Simulation summary

[HSE06] SrCuAgGeS3Se in P1, at 4 GPa (remark: doubtful: this method may have relaxed the cell to another structure than the given one): calculated band gap = 1.66 eV
[HSE06] monoclinic Sr2MgAlIn2 in Cm, +2.25% [010] uniaxial strain (remark: without LO-TO splitting): top optical phonon = 230 cm⁻¹